Computed values

TaP in P-6m2, (11-20) surface, 10.0 Å film; PBE; work function Φ 4.12 eV